TASK gives Cd7Se6Te (I-4m2, #119) a theoretical largest energy gap near the Fermi level of 1.744 eV and a theoretical electronic gap between occupied and empty levels of 1.744 eV.